wurtzite-type AlN with indium substituted on 8.33% and gadolinium on 8.33% of the cation sites, no applied stress, one SQS realization with cell contents Al₄₀In₄Gd₄N₄₈ by r²SCAN+rVV10 (remark: this method missed its lab check) => kt^2 6.7 %
2-atom tin nucleus on the clean NiAl(110) surface, most favorable adsorption geometry found, cluster unreacted with the surface by r²SCAN+rVV10 (remark: this method missed its lab check) => energy per atom to break the cluster up completely into isolated adatoms on the surface 0.11 eV, E_(N−1) + E1 − EN (adsorbed clusters and isolated adatom) 0.23 eV, per-atom atomisation energy of the adsorbed cluster into gas-phase atoms, leaving the clean slab 3.98 eV
a-InGaZnO (In:Ga:Zn = 1:4:1), O atom (of those within 4 Å) whose 1s level changes most at an O vacancy (charge +2) by LAK ΔSCF on r²SCAN geometries (remark: not checked against measurements; a learned potential made the glass; without the cell's charged background, about 0.2 eV higher per unit of positive charge; most sites include a lasting rearrangement of the glass) => average O 1s chemical shift from the mean oxygen binding energy in the defect-free film (34 sites) 0.28 eV, O 1s core-level shift (CLS) from the mean O 1s BE of the defect-free film, minimum across 34 sites -0.69 eV, ΔBE(O 1s) relative to the O mean in the defect-free film (max of 34 sites) 1.26 eV, site-averaged oxygen 1s core-electron binding energy shift (ΔCEBE) for the 4 sites bonded to 2 gallium and 1 zinc atoms, relative to the oxygen mean in the defect-free film 0.53 eV, mean shift in O 1s core-electron binding energy (ΔCEBE) across the 11 sites whose first coordination shell is 3 Ga, measured from the O average in the defect-free film 0.46 eV, site-averaged oxygen 1s core-electron binding energy shift (ΔCEBE) for the 3 sites bonded to 1 gallium and 2 zinc atoms, relative to the oxygen mean in the defect-free film -0.12 eV
wurtzite-type AlN with calcium substituted on 8.33% and titanium on 8.33% of the cation sites, film orientation (0001), biaxial strain -1%, one Al₄₀Ca₄Ti₄N₄₈ SQS, switching path: uniform, via layered hexagonal by DFT-PBEsol (remark: the same calculation in r2SCAN+rVV10 missed its lab check; real films switch at far lower fields) => forward intrinsic coercive field (maximum-slope estimate from the switching path) 33.6 MV/cm, intrinsic coercive field from the maximum slope of the switching path, backward 32.8 MV/cm
SrTiO₃ glass, reaction Ti-O + H2 → Ti-H + H-O of one molecule with one Ti-O bond, at one 1.84 Å bond picked for a low product, with the attacked Ti bonded to 5 O, and the leaving O to 1 Ti and 4 Sr at angles of 89°, 95°, 105° and 159° to the bond by PBE0-D3(BJ) on r²SCAN+rVV10 geometries (remark: not checked against measurements; a learned potential made the glass; other bonds change too; the search is unsure in glasses with a metal) => pre-reaction complex (PRC) formation energy from the free gas molecule and the empty glass host 0.20 eV
bare (110)-oriented tungsten surface, B atom (in B2H5; bonded to 3 H and B, and to 3 W of the surface) of the adsorbed product of the step B2H6 → H* + B2H5* (B2H6 dissociates at its B-H bond), surface coverage 0.88 nm⁻² by PBEsol ΔSCF on r²SCAN+rVV10 geometries (remark: not checked against measurements; the product may have lower forms) => B 1s binding energy shift with respect to B bound to 4 H and another B in gaseous B₂H₆ (adsorbate-free surface's work function added) -2.18 eV
anatase TiO₂ (I41/amd) with Ce/(Ce+Ti) = 6.25% (1.8×10²¹ cm⁻³), neutral dopants on a regular lattice, r2SCAN cell of the dopant-free crystal, SOC off by LAK on r²SCAN geometries (remark: not checked against measurements) => shift of the valence band maximum on doping, referenced to the host atomic cores -0.036 eV, Bloch spectral weight of the VB edge 92 %, Ce contribution to the valence band maximum 2.9 %, EC(doped) − EC(undoped) with the host cores aligned 0.027 eV, CBM spectral weight 85 %, atom-projected weight of Ce at the conduction band edge EC 0.2 %
aqueous reaction of the OH⁻ ion with TaO(OH)₂-NHTaO(OH)₂ (a model cluster for the oxidised surface of tantalum nitride) that breaks the Ta–N bond, with 3 extra water molecules treated explicitly, 1 mol L⁻¹ etchant, via hydrolysis by LC-ωPBE-D3(BJ)/SMD//B3LYP-D4 (remark: this method missed its lab check; includes the metal's uptake of water; the metal may hold too few waters; forms with a further bridge, which can be much lower, were left out) => free energy of the pre-reaction complex with respect to the isolated reactants at 25 °C -178.4 kJ mol⁻¹, relative Gibbs free energy of the Ta–N cleavage TS at 25 °C (separated reactants = 0) -133.1 kJ mol⁻¹, Gibbs free energy of the product complex relative to the separated reactants at 25 °C -211.6 kJ mol⁻¹
F on O's site in amorphous In-Ga oxide (In:Ga = 1:1), at an O site originally bonded to Ga at 1.83 Å, In at 2.09 Å, In at 2.10 Å by DFT-r2SCAN (remark: a learned potential made the glass; not checked against measurements; one site in one model; includes a lasting rearrangement of the glass) => Fermi level, counted upwards from the conduction band minimum, at which the ion takes two electrons and parts into a neutral O vacancy and a distant ion (charge +1) 1.08 eV
tungsten diselenide, PKA on the W sublattice, 2H form, one trajectory with 17.2 eV transferred to an atom bound to 6 selenium atoms, supercell of 150 atoms at 0 K on the r2SCAN+rVV10 lattice, initial momentum approx. 3° off [0001] and 48° off the direction toward a bonded neighbour, its line passing 0.2 Å from the Se site 4.9 Å further on by PBEsol on r²SCAN geometries (remark: not checked against measurements) => maximum potential energy along the trajectory relative to the perfect crystal 13.27 eV
a-InGaZnO (In:Ga:Zn = 2:1:1), O atom (neighbours Zn at 1.90 Å (which has 3 O), In at 2.11 Å (6 O), In at 2.16 Å (3 O); 2.75 Å from the defect) at an O vacancy with one H 2.3 Å away (charge -1; as H on metal; the missing O was bonded to 1 In, 1 Ga and 1 Zn; the metals nearest to the vacant site are Ga at 1.6 Å, In at 1.8 Å, Zn at 2.6 Å, Zn at 2.9 Å and Ga at 3.4 Å) by DFT-r2SCAN (remark: such values missed their lab check; a learned potential made the glass; metals trap two of the electrons, and in HSE06 such forms are almost never as stable as charge +1) => C_Q (e²qQ/h) of ¹⁷O 4.55 MHz, quadrupolar asymmetry 0.54
3C-silicon carbide, carbon–hydrogen defect pair (C_Si–Hᵢ), 3C polytype, charge +1, C3v symmetry, local vibrational mode: the 2nd highest of 4, 2-fold degenerate by PBEsol at r²SCAN's lattice (remark: may lie within the host's longitudinal optical band) => harmonic wavenumber for a supercell of 90 lattice sites with single-k-point sampling 1009 1/cm
Ga₂O₃ in the amorphous phase, O atom (bonded to 3 Ga at 1.79 to 1.98 Å), non-defective cell, melt-quench realization 6 by LAK on r²SCAN geometries (remark: such values missed their lab check; a learned potential made the glass) => C_Q (e²qQ/h) of ¹⁷O 4.71 MHz
titanium disilicide (Fddd), freestanding 3.1 nm thick membrane with (111) surface orientation, made, slab of 50 atomic planes with two silicon-terminated surfaces, each cut 0.28 Å above the next silicon plane, indexed with a shortest and c longest by RPBE on rescaled r²SCAN geometries (remark: partly reconstructed from the ideal cut) => N(EF) 0.445 states/(eV atom)
monoclinic ZrO2 (P21/c), Ca on Zr's site next to Si on Zr's site, charge -2, C1 symmetry, local vibrational mode: the 2nd highest of 3 by DFT-r2SCAN (remark: its lab check passed, but had no case like this) => Δω_harm (²⁸Si→³⁰Si at defect Si) -7.1 1/cm, harmonic wavenumber shift Δν for ¹⁸O-for-¹⁶O substitution at one oxygen atom 1.66 Å from the defect's silicon -17.7 1/cm
interstitial F near the interface of amorphous Al2O3 on amorphous InGaZnO4, 0.2 Å into the amorphous Al2O3 from interface 1, bonded to 2 Al at charge +1, bonded to 3 Al at charge -1 by TASK (remark: one site in one model; includes a wider rearrangement of the stack; involves a charge at which the stack's own anions bond to each other; the defect moves or rebonds away from this site; the same calculation in HSE06 missed its lab check) => effective correlation energy U_eff at charge state 0 0.06 eV
product complex of the gas-phase protolysis RuCp2 + CH3CH2OH → Ru(CH3CH2O)Cp + CpH, S = 0 by ωB97X-D3(BJ) => ruthenium–carbon distance for the bond that the reaction cleaves 2.12 Å, Mayer bond order for the ruthenium–carbon bond that undergoes cleavage in the reaction 2.46, hydrogen–oxygen distance for the bond that the reaction cleaves 2.19 Å, Mayer bond order for the hydrogen–oxygen bond that undergoes cleavage in the reaction 0.00, separation of the ruthenium and oxygen atoms between which the reaction forms a bond 2.04 Å, ruthenium-oxygen bond order from Mayer analysis for the bond that the reaction forms 0.65
bare (111)-oriented gold surface, ordered monolayer of the carboxylic acid C12H24O2 (R-COOH → RCOO* + ½ H2, R = undecyl) by r²SCAN+rVV10 on rev-vdW-DF2 geometries (remark: not checked against measurements; without the herringbone reconstruction; a small difference, which magnifies errors) => ΔE_rxn per additional molecule for a coverage change from 3.92 to 4.58 nm⁻² (exothermic if negative) -0.6 eV, ΔE_rxn per additional molecule for a coverage change from 4.58 to 5.49 nm⁻² (exothermic if negative) -1.4 eV
adsorbate-free α-Al₂O₃(0001), ordered monolayer of the carboxylic acid C7H5F9O2 (R-COOH → RCOO* + H*, R = 1H,1H,2H,2H-perfluorohexyl, H* on a surface anion) by BEEF-vdW on rev-vdW-DF2 geometries (remark: not checked against measurements; a small difference, which magnifies errors; at one density or more, includes a rearrangement of the surface; at one density or more, a surface atom has sunk, which raises the work function, and another form may be as low) => ΔE_rxn per additional molecule for a coverage change from 2.04 to 2.56 nm⁻² (exothermic if negative) -2.3 eV
1T-hafnium disulfide, calcium at the hafnium position, Δμi = 0 for all elements, relative to the elemental phases by r²SCAN+rVV10 with HSE06 band edges (remark: not checked against measurements) => defect formation enthalpy with the Fermi energy at midgap 2.07 eV, defect charge state q (EF at midgap) -2 e
aqueous cleavage of the Si-Sb bond of SiH2(OH)-SbH2 (a cluster model of antimony-doped silicon) by water (helped by NH3), microsolvated by 3 extra waters, 1 mol/L etchant, associative route by PBE0-D3(BJ)/SMD//B3LYP-D4 (remark: this method missed its lab check) => Gibbs free energy of the product complex relative to the separated reactants at 25 °C -38.6 kJ mol⁻¹
dissociation of adsorbed Ru(dmbd)(CO)₃ into adsorbed Ru(CO)₃ and adsorbed dmbd on Ru(101̄5) carrying 5.9 preadsorbed CO per nm², 1.69 nm² cell, dmbd: 2,3-dimethylbutadiene by harmonic transition-state theory on rev-vdW-DF2 (remark: this method missed its lab check on clean surfaces' barriers; any barrier to entering the layer is left out; no saddle was found on the path; may be too fast, as any rise to the separated fragments isn't counted) => log10 of the probability of reaction per impinging gas molecule at 300 °C, provided the layer does not block it 0.0
an adlayer of atomic N on Ir(100), 1.19 nm² cell by harmonic free energies on optB88-vdW//rev-vdW-DF2 (remark: rough, and ignores reactions) => equilibrium surface density of the adlayer, 200 °C, 10 Pa N₂ 0.0 per nm², equilibrium surface density of the adlayer, 300 °C, 10 Pa N₂ 0.0 per nm², equilibrium surface density of the adlayer, 400 °C, 10 Pa N₂ 0.0 per nm²
palladium silicide (P6̄2m), vacancy-mediated bismuth diffusion, substitutional on the Pd site, paired with V_Pd by PBEsol on r²SCAN geometries (remark: not checked against measurements; activation energies built on it missed their lab check) => Em in the (001) plane 1.44 eV, upper limit on the migration energy for diffusion in all three dimensions 2.51 eV, E_saddle,max (solute hops) − E_min (solute–vacancy pair) 1.26 eV